Crystal; Symmetry; lab value; Theory; Result
tetragonal V2BeO6; #139; -; r²SCAN+U; "calculated density 1.68 g/cm³; energy above the convex hull of competing phases 7 meV/atom"
CuBr; P63/mmc; CuBr (F-43m): density = 5.05 g/cm³; r²SCAN+D4; calculated density 6.28 g/cm³
C14 Laves phase BaNa2; -; -; DFT-r2SCAN; "calculated density 2.15 g/cm³; energy above the convex hull of competing phases -4 meV/atom; cohesive energy of the solid 1.42 eV/atom; DOS(E_F) 0.70 per eV per atom"
tetragonal Cu2Pt2Ir3Mn; #99; -; DFT-r2SCAN; "calculated density 17.33 g/cm³; energy above the convex hull of competing phases 72 meV/atom; cohesive energy of the solid 5.65 eV/atom; DOS(E_F) 0.64 per eV per atom"
trigonal ScNaF4; #143; -; DFT-r2SCAN; "calculated density 3.79 g/cm³; cohesive energy of the solid 5.25 eV/atom"
monoclinic GdEuO2Cl; #12; -; DFT-PBE; "calculated density 6.53 g/cm³; energy above the convex hull of competing phases -18 meV/atom; cohesive energy of the solid 5.70 eV/atom"
cubic SnCsCl3; -; SnCsCl3 (monoclinic, P21/c): density = 3.45 g/cm³ (single crystal, directly measured density); DFT-r2SCAN; "calculated density 3.45 g/cm³; energy above the convex hull of competing phases 27 meV/atom; cohesive energy of the solid 3.20 eV/atom"
Mn(OH)3·H2O; Pc; -; r²SCAN+rVV10; "calculated density 2.94 g/cm³; energy above the convex hull of competing phases 40 meV/atom; cohesive energy of the solid 3.96 eV/atom"
rhombohedral RhFeSrNaO6; #146; -; r²SCAN+U; "calculated density 5.27 g/cm³; energy above the convex hull of competing phases 60 meV/atom"
LaSn; Pnma; -; DFT-PBE; "calculated density 6.63 g/cm³; energy above the convex hull of competing phases 8 meV/atom; cohesive energy of the solid 4.50 eV/atom; DOS(E_F) 0.78 per eV per atom"
PrPdSb2; P4/nmm; -; r²SCAN+rVV10; "calculated density 8.16 g/cm³; energy above the convex hull of competing phases 2 meV/atom; DOS(E_F) 0.62 per eV per atom"
orthorhombic SnHgF8; #65; -; r²SCAN+rVV10; "calculated density 5.51 g/cm³; energy above the convex hull of competing phases 36 meV/atom; cohesive energy of the solid 2.98 eV/atom"
antiperovskite PtCr3N; -; -; DFT-PBEsol; "calculated density 10.92 g/cm³; DOS(E_F) 1.01 per eV per atom"
BaBO2Cl; P21; -; optB86b-vdW; "calculated density 3.82 g/cm³; energy above the convex hull of competing phases 16 meV/atom"
cubic ordered CsBa0.5Ca0.5Cl3; #225; -; r²SCAN+rVV10; "calculated density 3.04 g/cm³; energy above the convex hull of competing phases 65 meV/atom; cohesive energy of the solid 4.04 eV/atom"
hexagonal Fe6LiGe6; #191; Fe6LiGe6 (hexagonal, P6/mmm): density = 7.21 g/cm³ (directly measured, not X-ray density); DFT-r2SCAN; "calculated density 7.31 g/cm³; energy above the convex hull of competing phases 3 meV/atom; cohesive energy of the solid 4.16 eV/atom; DOS(E_F) 0.41 per eV per atom"